Computed values

Within DFT-PBE, NbTi3Si4 in Pmmm is found to have a ΔEf of -0.49 eV per atom.